DFT results

Calculations on atomic H adsorbed on bare anatase TiO2(001) (coverage 0.78 per nm²) with RPBE-D3//r2SCAN+rVV10 (remark: not checked against measurements; a self-trapped state could be lower; the gap nearly closes, so it's sensitive to the cell and method; the real surface's reconstruction is left out) yield a ΔE<sub>ads</sub> (negative means binding) of -2.70 eV and an E<sub>ad</sub> referenced to 0.5 H<sub>2</sub> of -0.42 eV.

With RPBE//rev-vdW-DF2, we obtain for Ni–O bond scission of NiO* to Ni* + O* over Ni(111) (remark: the saddle has no imaginary mode on a rigid slab) a transition-state energy relative to the adsorbed reactant of 0.07 eV.

With B2GP-PLYP-D3(BJ)//ωB97X-D3(BJ), we obtain for the gas-phase dissociative electron attachment e⁻ + SnH(OMe)2 → SnH(OMe) + OCH3⁻ (remark: not checked against measurements) a thermochemical threshold at 0 K of 0.25 eV.

With ωB97M-V/SMD//B3LYP-D4, we obtain for the SiHF-Si + HF reaction in water (Si–Si cleavage, (100)-like edge of the H-capped Si10 cage) (3 further explicit waters, etchant at 1 mol/L, associative path) (remark: this method missed its lab check; in ωB97M-V/SMD it lies below a neighboring minimum, so is no barrier from that side) a free energy of TS1 (Si–F formation with H transfer) relative to the isolated reactants at 25 °C of 25.7 kJ mol⁻¹ and a Gibbs free energy of TS3 (H transfer) relative to the separated reactants at 25 °C of 58.3 kJ mol⁻¹.

Calculations on the gas-phase dissociative ionization e⁻ + Rh(Me-amd)(CO) → Rh(Me-amd) + CO⁺ + 2 e⁻ (Me-amd: N,N'-dimethylacetamidinato) with PBE0-D3(BJ)//ωB97X-D3(BJ) (remark: not checked against measurements; a ground state's spin is unsure) yield a thermochemical threshold at 0 K of 16.53 eV.

Calculations on an O atom (bonded to 1 Al at 1.74 Å and 3 W at 2.03 to 2.41 Å; 1.2 Å outside the electrode's outer plane) in a stack of W(110)/amorphous Al<sub>2</sub>O<sub>3</sub>/W(110) with an excess of 6.2 O atoms nm⁻² with r2SCAN ΔSCF (remark: atoms' shifts narrowly missed their lab check; one small model of the interface; the stack has a lower, rebuilt form; the shift's zero is unsure by a few tenths of an eV) yield an O 1s binding energy shift relative to the average in amorphous Al<sub>2</sub>O<sub>3</sub> at 3 to 5.5 Å from the metal of -0.64 eV.

With PBEsol ΔSCF on r2SCAN+rVV10 geometries, we obtain for an F atom (in F4S, which has no bond to the surface; bonded to S; F-S 1.56 Å; one of 2 alike) of reacted SF6 (split into F4S (with no bond to the surface) and 2 × F (on Si)) on Si<sub>0.5</sub>Ge<sub>0.5</sub>(100)-(2×1) with the dangling bond of every dimer atom saturated by one H (coverage 0.82 per nm²) (remark: not checked against measurements; one random arrangement of the alloy; other products may be lower; less sure, as electrons probably drifted into a level that the hole pulls down; a charge-transfer final state, so the main line may lie higher) a ΔBE(F 1s) vs. F bonded to S in SF<sub>6</sub>(g) of -2.27 eV.

With HSE06, we obtain for the point defect Mn<sub>Hf</sub> in monoclinic HfO<sub>2</sub> [P2<sub>1</sub>/c, monoclinic] (charge +1, spin 2, about C1 symmetry, nucleus: Mn with 6 O at 1.84 to 2.07 Å, part of the defect and with the most spin) (remark: transition-metal guests' couplings missed their lab check; the ground state is unsure; the orbital term is left out, and may be large) a ⁵⁵Mn Fermi contact parameter of -95.7 MHz and a dipolar part T of the ⁵⁵Mn hyperfine interaction (A∥ = a<sub>iso</sub> + 2T) of 2.85 MHz.